Calculated properties

formula & space group & case & functional & result \\
\hline
RhIr$_2$Al$_3$ & P4/mmm & - & DFT (PBEsol) & in-plane ρλ product 20.19 10⁻¹⁶ Ω m²; ρλ along the c-axis 25.63 10⁻¹⁶ Ω m²; Poisson's ratio (Hill) 0.285; aggregate compressional wave velocity V$_P$ 5.761 km/s; speed of sound (shear waves, polycrystal) 3.159 km/s; Debye temperature (elastic) 442.9 K \\
Hf$_2$InO & R3m & - & DFT (r2SCAN) & in-plane ρλ product 16.13 10⁻¹⁶ Ω m²; ρλ along the c-axis 18.34 10⁻¹⁶ Ω m² \\
Y$_2$SbTe & P4/mmm & - & TM & in-plane ρλ product 19.43 10⁻¹⁶ Ω m²; ρλ along the c-axis 19.88 10⁻¹⁶ Ω m² \\
V$_2$Al & I4/mmm & - & r2SCAN+D3(BJ) & in-plane ρλ product 7.604 10⁻¹⁶ Ω m²; ρλ along the c-axis 42.03 10⁻¹⁶ Ω m² \\
Nb & Im-3m & -1.5% uniaxial strain along [001] & DFT (PBEsol) & in-plane ρλ product 3.854 10⁻¹⁶ Ω m²; ρλ along the c-axis 3.747 10⁻¹⁶ Ω m²; energy difference ΔE with respect to the unstrained lattice 2.094 meV per atom; longitudinal stress in uniaxial tension (+) or compression (−) -2.389 GPa \\
MoP & P-6m2 & +1% biaxial strain in the (0001) plane & DFT (PBEsol) & in-plane ρλ product 12.51 10⁻¹⁶ Ω m²; ρλ along the c-axis 9.054 10⁻¹⁶ Ω m²; energy difference ΔE with respect to the unstrained lattice 3.475 meV per atom; mean in-plane normal stress in the tension-positive convention 3.836 GPa \\
BaInAu2Zn & I-4m2 & - & DFT (PBEsol) & in-plane ρλ product 11.60 10⁻¹⁶ Ω m²; ρλ along the c-axis 20.40 10⁻¹⁶ Ω m²; Poisson's ratio (Hill) 0.388; aggregate compressional wave velocity V$_P$ 2.971 km/s; speed of sound (shear waves, polycrystal) 1.269 km/s; Debye temperature (elastic) 148.3 K \\
SbCu & P6$_3$/mmc & - & DFT (PBEsol) & in-plane ρλ product 8.961 10⁻¹⁶ Ω m²; ρλ along the c-axis 7.769 10⁻¹⁶ Ω m² \\
VTa$_2$ & P$\bar{3}$m1 & - & DFT (r2SCAN) & in-plane ρλ product 5.934 10⁻¹⁶ Ω m²; ρλ along the c-axis 5.091 10⁻¹⁶ Ω m² \\
rock-salt titanium(III) nitride & - & (111) biaxial strain, ε$_∥$ = +2.4%, ε$_⊥$ = 0 & DFT (r2SCAN) & in-plane ρλ product 6.339 10⁻¹⁶ Ω m²; ρλ along the c-axis 6.033 10⁻¹⁶ Ω m²; energy difference ΔE with respect to the unstrained lattice 22.99 meV per atom; mean in-plane normal stress in the tension-positive convention 15.39 GPa \\
Y$_3$CuZn$_2$ & P$\bar{3}$m1 & - & DFT (PBEsol) & in-plane ρλ product 15.66 10⁻¹⁶ Ω m²; ρλ along the c-axis 22.54 10⁻¹⁶ Ω m²; Poisson's ratio (Hill) 0.289; aggregate compressional wave velocity V$_P$ 4.395 km/s; speed of sound (shear waves, polycrystal) 2.393 km/s; Debye temperature (elastic) 286.9 K \\
Hf$_3$In$_2$Al & P4/mmm & - & DFT (PBEsol) & in-plane ρλ product 8.762 10⁻¹⁶ Ω m²; ρλ along the c-axis 31.14 10⁻¹⁶ Ω m²; Poisson's ratio (Hill) 0.268; aggregate compressional wave velocity V$_P$ 4.199 km/s; speed of sound (shear waves, polycrystal) 2.363 km/s; Debye temperature (elastic) 288.6 K \\
ScPt$_2$Cd & I$\bar{4}$m2 & using the ScPt$_2$In cell parameters & DFT (r2SCAN) & in-plane ρλ product 14.75 10⁻¹⁶ Ω m²; ρλ along the c-axis 15.97 10⁻¹⁶ Ω m² \\
YScGa & P4/nmm & - & DFT (PBEsol) & in-plane ρλ product 14.52 10⁻¹⁶ Ω m²; ρλ along the c-axis 18.39 10⁻¹⁶ Ω m²; Poisson's ratio (Hill) 0.322; aggregate compressional wave velocity V$_P$ 4.574 km/s; speed of sound (shear waves, polycrystal) 2.346 km/s; Debye temperature (elastic) 274.2 K \\
MgYNi2Si2 & P-3m1 & - & DFT (PBEsol) & in-plane ρλ product 8.863 10⁻¹⁶ Ω m²; ρλ along the c-axis 16.99 10⁻¹⁶ Ω m²; Poisson's ratio (Hill) 0.264; aggregate compressional wave velocity V$_P$ 6.386 km/s; speed of sound (shear waves, polycrystal) 3.614 km/s; Debye temperature (elastic) 481.8 K \\
Rh3Sn & I4/mmm & - & DFT (r2SCAN) & in-plane ρλ product 7.493 10⁻¹⁶ Ω m²; ρλ along the c-axis 13.02 10⁻¹⁶ Ω m²; relative total energy (P63/mmc phase taken as zero) 4.00 meV per atom \\
HfSn$_2$ & I4/mmm & - & BEEF-vdW & in-plane ρλ product 9.444 10⁻¹⁶ Ω m²; ρλ along the c-axis 9.920 10⁻¹⁶ Ω m² \\
Ti$_2$PtPdIn$_2$ & P$\bar{6}$m2 & - & DFT (PBEsol) & in-plane ρλ product 22.82 10⁻¹⁶ Ω m²; ρλ along the c-axis 5.315 10⁻¹⁶ Ω m²; Poisson's ratio (Hill) 0.384; aggregate compressional wave velocity V$_P$ 4.417 km/s; speed of sound (shear waves, polycrystal) 1.918 km/s; Debye temperature (elastic) 251.3 K \\
Zr2Ru3In & P4/mmm & - & DFT (PBEsol) & in-plane ρλ product 15.50 10⁻¹⁶ Ω m²; ρλ along the c-axis 11.81 10⁻¹⁶ Ω m²; Poisson's ratio (Hill) 0.302; aggregate compressional wave velocity V$_P$ 5.584 km/s; speed of sound (shear waves, polycrystal) 2.971 km/s; Debye temperature (elastic) 387.0 K \\
LaScS$_2$ & R3m & - & DFT (PBEsol) & in-plane ρλ product 26.34 10⁻¹⁶ Ω m²; ρλ along the c-axis 47.57 10⁻¹⁶ Ω m²; Poisson's ratio (Hill) 0.259; aggregate compressional wave velocity V$_P$ 5.748 km/s; speed of sound (shear waves, polycrystal) 3.279 km/s; Debye temperature (elastic) 394.7 K \\
Ru$_2$Cu & I4/mmm & using the Ru$_2$Pt cell parameters & SOGGA & in-plane ρλ product 4.885 10⁻¹⁶ Ω m²; ρλ along the c-axis 9.871 10⁻¹⁶ Ω m² \\
BaPdAlGa & R3m & - & DFT (PBEsol) & in-plane ρλ product 14.47 10⁻¹⁶ Ω m²; Poisson's ratio (Hill) 0.319; aggregate compressional wave velocity V$_P$ 3.912 km/s; speed of sound (shear waves, polycrystal) 2.017 km/s; Debye temperature (elastic) 231.1 K \\
Mo$_2$ZnC & P$\bar{6}$m2 & - & DFT (r2SCAN) & in-plane ρλ product 15.54 10⁻¹⁶ Ω m²; ρλ along the c-axis 30.83 10⁻¹⁶ Ω m² \\
Ti$_4$RhPd & P4/mmm & - & DFT (PBEsol) & in-plane ρλ product 10.54 10⁻¹⁶ Ω m²; ρλ along the c-axis 23.38 10⁻¹⁶ Ω m²; Poisson's ratio (Hill) 0.310; aggregate compressional wave velocity V$_P$ 5.975 km/s; speed of sound (shear waves, polycrystal) 3.137 km/s; Debye temperature (elastic) 421.6 K \\